* orthorhombic chromium orthoniobate (space group Cmcm), on the lattice of CrVO4: DFT-r2SCAN (remark: doubtful) direction-averaged hole mass m_h (harmonic mean) 2.763 m_0
* rhombohedral SrLa intermetallic (space group R-3m): DFT (LDA) atomic volume 38.5 A^3/atom
* WSSe, sheet, -1.5% biaxial strain in its plane: DFT-HSE06 (remark: doubtful) ionization potential (IP) 6.11 eV
* monoclinic indium gallium sulfide (InGaS3) (space group C2/m), +1% biaxial strain in the (001) plane, other dimensions held: DFT-r2SCAN nearest-neighbor distance averaged over all atoms 2.347 Å, minimum first-shell distance around In 2.565 Å, longest In bond length in the first coordination shell 2.908 Å
* rhombohedral yttrium titanium aluminum oxide (YTiAl2O6) (space group R3): DFT-r2SCAN enthalpy of formation -3.34 eV per atom
* Hg6SSe4Te (space group P3m1): Stillinger-Weber (force field) polycrystalline shear modulus in the Voigt-Reuss-Hill approximation 17.71 GPa, Young's modulus (Voigt–Reuss–Hill average) 47.64 GPa, elastic stiffness constant C11 75.20 GPa, elastic stiffness constant C12 39.08 GPa, elastic stiffness constant C13 37.34 GPa, elastic stiffness constant C33 82.18 GPa
* hexagonal WMoSe2Te2 (space group P-6m2), -0.75% biaxial strain in the (0001) plane: r2SCAN+D3(BJ) direction-averaged hole mass m_h (harmonic mean) 0.634 m_0, E_strain 1.670 meV per atom, mean in-plane stress σ_∥ (positive = tensile) -1.486 GPa
* hexagonal bismuth tantalum telluride (BiTaTe4) (space group P-6m2): PBE+D3(BJ) enthalpy of formation -0.10 eV per atom